the oxidation of the Cd–Se bond in the CdSe cluster model Cd(OH)(H$_{2}$O)$_{2}$-SeH by Br$_{2}$ in aqueous solution (microsolvated by 3 additional H2O, c(etchant) = 1 mol/L, oxidation in multiple steps) was studied in ωB97M-V/C-PCM//B3LYP-D4 (remark: this method missed its lab check; the change with temperature is unreliable; rough, as its top isn't a saddle; the metal has fewer neighbors than in many solids, so may react far more easily than its film; the metal may hold too few waters; ωB97M-V's barriers on metals are below measured ones), where its base-10 logarithm of the per-bond Eyring rate in s⁻¹ at 80 °C and an etchant concentration of 1 mol L⁻¹ equals 11.3. Within RPBE on rescaled r²SCAN geometries, a free-standing 1.34 nm thick (001) film of Cu3Al (Pmmn) (with the a axis shorter than b, 12 atomic layers, both faces Al/Cu-terminated and cut 0.77 Å above the next Cu layer) (remark: this method missed its lab check on elements' work functions) is found to have an electron work function of 4.28 eV. An ordered monolayer of the phosphonic acid C18H39O3P (R-PO(OH)2 → RPO3* + H2, R = octadecyl) on bare Ir(111) surface (coverage 3.93 molecules nm⁻², 1 per surface cell) was studied in optB88-vdW on rev-vdW-DF2 geometries (remark: not checked against measurements; a thicker slab probably binds a little more strongly), where its per-molecule reaction energy ΔE$_{r}$ (from the uncoated surface and gaseous reactant, ΔE$_{r}$ < 0 favorable) equals -3.00 eV. O$_{\mathrm{N}}$-B$_{\mathrm{Al}}$ in aluminium nitride (charge 0, Cs symmetry, atom: the defect's O, with 3 Al as neighbours) was studied in r2SCAN, where its ω$_{E}$ (stiffest axis, all other atoms clamped) equals 615 cm^-1, its single-atom vibrational frequency along the axis of intermediate stiffness with all other atoms frozen equals 591 cm^-1 and its lowest principal Einstein frequency of the atom with the rest of the lattice held fixed equals 377 cm^-1. Y on Zr's site next to a vacancy of O in ZrSiO4 (I41/amd) (charge 0, spin 1/2, about Cs symmetry, nucleus: O with 1 Si at 1.61 Å and 2 Zr at 2.23 to 2.25 Å, 1.61 Å from the atom with the most spin) was studied in HSE06 (remark: this charge is never the stable one), where its smallest-magnitude principal value of the ¹⁷O hyperfine tensor equals -39.6 MHz, its oxygen-17 hyperfine interaction tensor eigenvalue with the middle absolute value equals -41.0 MHz, its oxygen-17 hyperfine interaction tensor eigenvalue farthest from zero equals -82.5 MHz and its core spin-polarisation contribution to A$_{iso}$(¹⁷O) equals 10.3 MHz. Zn$_{\mathrm{Si}}$-C$_{\mathrm{Si}}$ in elemental silicon (lowest formation energy configuration for each q) was studied in r2SCAN (remark: the spin is unsure), where its minimum principal component of the elastic dipole tensor for q = 0 (positive = expansive) equals -16.7 eV, its median of the three elastic dipole tensor eigenvalues for the defect with charge 0 (positive when the crystal tends to expand) equals -16.7 eV and its P$_{1}$ in the 0 charge state (elastic dipole principal values ordered P$_{1}$ ≥ P$_{2}$ ≥ P$_{3}$, positive for dilatation of the crystal) equals -5.9 eV. Within r²SCAN+rVV10, the reaction As-Se + HCl → As-Cl + H-Se of one molecule with one As-Se bond in As$_{2}$Se$_{3}$ (amorphous) (one site chosen for a low-lying TS, d(As–Se) = 2.42 Å, ∠As–Se–As = 105°, 3 Se on the attacked As, 2 As on the leaving Se) (remark: barely checked against measurements; a learned potential made the glass; probably about 0.2 eV too low, to judge by coupled cluster on molecules; the attacked bond doesn't fully break) is found to have an E$_{TS}$ (vs. free gas + empty glass) of 0.29 eV and an E$_{a}$ (from the molecule's lowest state next to the bond) of 0.66 eV. Within r²SCAN on HSE06 geometries, F$_{\mathrm{i}}$-Fe$_{\mathrm{Ga}}$ in gallium mononitride (charge -1, spin 5/2, about Cs symmetry, nucleus: Ga with 4 N at 1.90 to 1.96 Å, 3.2 Å from the atom with the most spin, mean of 2 alike) (remark: the isotropic part lacks core polarization; in a test radical the isotropic part was over 25% off the all-electron value) is found to have an A$_{iso}$(⁶⁹Ga) of 4.92 MHz and a dipolar hyperfine coupling T(⁶⁹Ga) (A∥ = A$_{iso}$ + 2T) of 0.81 MHz. Within r2SCAN, substitutional Ga on the Si site at the C core of the vacancy Frank partial in carborundum (P6$_{3}$mc) (4H polytype, b = 1/4[0001], line direction ⟨11-20⟩, fault plane (0001), lowest-energy core found, one defect every 12.3 Å along the line) (remark: this method missed its lab check in Si; the clean core has a lower form, which was corrected for) is found to have a defect–dislocation interaction energy, attraction counted as positive, Fermi energy 0.57 eV above the valence band edge of 2.02 eV and a defect–dislocation interaction energy, attraction counted as positive, Fermi energy 1.74 eV above the valence band edge of 0.85 eV. Within HSE06 on r²SCAN+rVV10 geometries, arsenic-substituted AlN in the layered hexagonal structure held planar, with 2.08% of anion sites occupied by As (σ = 0, Al$_{48}$N$_{47}$As supercell) (remark: not checked against measurements) is found to have a highest occupied level relative to that of the wurtzite phase, aligned at the anions of 0.50 eV and a ΔCBM vs. wurtzite, anion alignment of 0.30 eV. gaseous Ru(PhEt)(C4H6) (name: (butadiene)(ethylbenzene)ruthenium) was studied in G0W0@ωB97X-D3(BJ)//ωB97X-D3(BJ) (remark: not checked against measurements), where its binding energy of occupied level 25, counted from the highest, with levels of like energy grouped equals 23.9 eV, its binding energy of occupied level 26, counted from the highest, with levels of like energy grouped equals 24.9 eV and its binding energy of occupied level 27, counted from the highest, with levels of like energy grouped equals 26.8 eV. an O vacancy in the interfacial region of orthorhombic Hf$_{0.5}$Zr$_{0.5}$O$_{2}$(100) on amorphous SiO$_{2}$ (1.8 Å into the orthorhombic Hf0.5Zr0.5O2 from interface 1, total charge +2, reaction: H in the O vacancy + H on a nearby anion → the vacancy + H2) was studied in HISS + transition-state theory with a kT/h prefactor (remark: one path at one site in one model; may include a change elsewhere in the stack; the reactants have a lower arrangement; not checked against measurements), where its log10 of the zero-point-energy-corrected forward reaction frequency in Hz (s⁻¹) at 125 °C equals 9.2 and its log10 of the zero-point-energy-corrected forward reaction frequency in Hz (s⁻¹) at 400 °C equals 11.0. Within HSE06 on r²SCAN geometries, an O atom (bonded to 1 In and 2 Ga; to 2 In and 2 Ga without the defect; 2.97 Å from the defect) at an O vacancy holding one H (charge -1; as H on metal; the missing O was bonded to 1 In, 1 Ga and 1 Zn; nearest metals In at 1.9 Å, Ga at 2.0 Å, Zn at 2.4 Å, In at 2.5 Å and Ga at 3.0 Å) in amorphous InGaZnO_x (In/Ga/Zn molar ratio 3/2/1) (remark: such values missed their lab check; a learned potential made the glass; it may ionize in a larger cell; metals trap two of the electrons, and in HSE06 such forms are almost never as stable as charge +1; includes a lasting rearrangement of the glass) is found to have a ¹⁷O quadrupolar coupling constant C_Q of 4.36 MHz. The reaction O-H* + Sn(iPr)(NMe2)3 → O-Sn(iPr)(NMe2)2* + HNMe2 (first ligand exchange) on hydroxylated rutile SnO$_{2}$(110) with 4.7 terminal OH and 4.7 μ-OH per nm² (1.29 nm² surface cell) was studied in rev-vdW-DF2//r²SCAN+rVV10 (remark: not checked against measurements; sensitive to the slab's thickness), where its E$_{ads}$ before reaction (negative = bound) equals -1.07 eV and its reaction energy for the lowest-energy site found, between separated reactants and separated products equals -1.10 eV. Within RPBE//r²SCAN+rVV10, the etch step SOCl2(g) → 2 Cl (each on 1 Ti) + SO (on 2 O and 1 Ti) (SOCl2 breaking its S-Cl bond) on bare tetragonal SrTiO3(001), TiO2-ended (1.21 nm² cell) (remark: not checked against measurements) is found to have a reaction energy relative to the separated reactants of -1.95 eV. Within r²SCAN+rVV10//rev-vdW-DF2, I* on Si-terminated NbSi$_{2}$(10-12) with F preadsorbed at a coverage of 16.3 nm⁻² (surface cell area 1.53 nm²) (remark: the same calculation in rev-vdW-DF2 missed its lab check on clean surfaces; the surface itself rearranges; the layer rearranges into a higher form than its reference, and a lower one may exist; the layer has a lower arrangement that the search missed; may include a further rebuilding of the surface) is found to have a binding energy to the surface (negative if bound) of -1.46 eV and an adsorption energy difference from the bare surface (positive if weaker) of 1.43 eV. N diffusion along the coincidence interface of Mo(110) with Ta-terminated WC-type TaN(0001) (coincidence-site match of 15:14 surface cells, θ = 0.4°, TaN strain 1.4%, -0.7%) was studied in PBEsol (remark: the same calculation in r2SCAN missed its lab check; an idealized interface), where its interstitial N migration energy along [-111] equals 2.47 eV and its interstitial N migration energy along [1-12] equals 2.47 eV. Within PBEsol, a random distribution of Rh on the Ru sublattice of elemental ruthenium (P6$_{3}$/mmc) (6.2 for every 100 atomic sites of the perfect crystal) is found to have a typical nearest-neighbour Rh–Rh separation of 3.57 angstrom, a typical distance d(Rh–Ru) to the closest Ru atom of 2.63 angstrom and a typical nearest-neighbour Ru–Ru separation of 2.61 angstrom. Within r²SCAN+rVV10, a shorted capacitor of wurtzite Al0.67Sc0.33N (0001) on Pt(111) and under Zr-ended ZrN(111) (8 cation planes thick, ordered alloy with zigzag chains of the rarer cation, fcc Pt and rock-salt ZrN strained to fit the film, abrupt single-domain model, polarized toward the top interface, at the interface that the polarization points away from) (remark: not checked against measurements) is found to have a d$_{int}$ (last cation plane of the film to first plane of the electrode) of 2.55 angstrom, a vertical buckling in the electrode's terminating layer at the interface of 0.41 angstrom, an areal charge density σ of the nearer electrode half from Bader analysis of 0.42 e/nm², an average atoms-in-molecules (AIM) charge q(N) of the film's outermost nitrogen of -1.85 e and a maximum height of the film's N atoms above its outermost cation plane of 0.47 angstrom. Within PBEsol, the band of the Ga-O stretch of OH bonded to Ga (one mode per cell) at the reacting site before the step O-H* + O-SiMe2(NMe2)* → (O)2SiMe2* + HNMe2 (earlier: SiMe2(NMe2)2 binds at O-H and loses NMe2 as HNMe2) on amorphous InGaZnO$_{4}$ slab bearing 6.9 OH per square nanometer of surface (cell area 1.2 nm²) (remark: not checked against measurements; one small patch, and a learned potential made the glass) is found to have an IR band intensity per simulation cell (electric field along the surface normal) of 18 km/mol. Within HSE06 ΔSCF on r²SCAN geometries, a Zn atom (with a share of the trapped electrons; neighbours O at 1.98, 2.02 and 2.10 Å; nearest metal Ga at 2.47 Å; 1.61 Å from the defect) at an O vacancy with one H 3.9 Å away (charge -1; as H on metal; the missing O was bonded to 1 Ga and 3 Zn; the metals nearest to the vacant site are Ga at 1.6 Å, Zn at 1.6 Å, Ga at 2.0 Å, Ga at 3.2 Å and Ga at 3.3 Å) in amorphous InGaZnO_x (In/Ga/Zn molar ratio 1/3/2) (remark: not checked against measurements; a learned potential made the glass; it may ionize in a larger cell; metals trap two of the electrons, and in HSE06 such forms are almost never as stable as charge +1; without the cell's charged background, about 0.2 eV higher per unit of positive charge) is found to have a Zn 2p XPS binding energy shift vs. the mean over Zn atoms in the defect-free film of -0.61 eV. Os on Zr's site in monoclinic ZrO2 (P21/c) (charge +3, spin 1/2, about C1 symmetry, nucleus: Zr with 7 O at 2.04 to 2.30 Å, 3.48 Å from the atom with the most spin) was studied in DD-PBE0 on HSE06 geometries (remark: not checked against measurements), where its quadrupolar coupling constant of ⁹¹Zr equals -36.4 MHz. the surface reaction AlH(CH₃)₂(ads) + RuCl₂(CO)₃(ads) → AlH(CH₃)₂Cl(ads) + RuCl(CO)₃(ads) on Al/Ru-terminated RuAl(110) was studied in optB88-vdW//rev-vdW-DF2 (remark: this method puts whole depositions too far uphill), where its ΔE$_{r}$ (each adsorbed species calculated separately) equals -0.19 eV. A surface Al atom (bonded to 4 O; 3.0 Å below the adsorbate-free surface's top heavy atom) beside reacted Zr(NEtMe)4 (turned into C12H33N4Zr (with H from the slab, on O)) on amorphous Al$_{2}$O$_{3}$ bearing 7.2 OH groups per square nanometer (0.45 nm⁻² coverage) was studied in r²SCAN+rVV10 (remark: one small patch, and a learned potential made the glass; the surface is metastable, as it has a lower form; other products may be lower), where its minimum bond distance r$_{min}$(Al–O) equals 1.74 angstrom and its largest bond length d(Al–O) equals 1.81 angstrom.